(C2H10N2)Br2 (space group C2/m) by r2SCAN+rVV10 -> C44 13.3 GPa, C55 7.6 GPa, C66 6.4 GPa, C15 6.4 GPa, C25 -2.6 GPa, C35 -2.4 GPa
Ag2GeHgSe2Te2 (space group Fmm2) by r2SCAN+rVV10 -> reflectivity at 450 nm 30 %, reflectivity at 550 nm 27 %, reflectivity at 633 nm 33 %, reflectivity at 650 nm 33 %
Ca2MgNi4Ge3 (space group P-4m2) by r2SCAN -> imaginary part of the interband dielectric function at 3 eV 7.1, imaginary part of the interband dielectric function at 5 eV 5.5
NaNiP3O9 (space group R3) by r2SCAN+U -> energy above the convex hull 20 meV/atom, mass per unit volume 2.74 g/cc
BF5Sn (space group Cc) by r2SCAN+rVV10 -> energy above the convex hull 0.0 meV/atom, cohesive energy 4.86 eV per atom, mass per unit volume 3.81 g/cc, formation enthalpy with spin-orbit coupling -2.826 eV per atom
FPuSe (space group P2_1/m) by r2SCAN -> magnetization M 0.00 μ_B/atom
Co9Nb2Sc (space group R-3m) by r2SCAN -> EFG Vzz (Sc) 2.90 ×10²¹ V/m², asymmetry parameter η of the Sc EFG tensor 0.00, Sc NQCC (absolute value) 15.4 MHz, highest nuclear quadrupole resonance frequency of scandium 3.30 MHz, EFG Vzz (Nb) 6.32 ×10²¹ V/m², asymmetry parameter η of the Nb EFG tensor 0.00
As5Ba8S (space group I-4) by r2SCAN+rVV10 -> 5d-projected local density of states at the Fermi level per eV per barium atom 0.25, 4s-projected local density of states at the Fermi level per eV per arsenic atom 0.006, 4p-projected local density of states at the Fermi level per eV per arsenic atom 1.69, 3p-projected local density of states at the Fermi level per eV per sulfur atom 0.072